Calculated properties

Within SCAN+rVV10, PdSeI<sub>2</sub> (P-1, #2) (remark: doubtful: it includes the strain energy of another functional's geometry) is found to have a ΔH<sub>f</sub> of -0.38 eV atom⁻¹.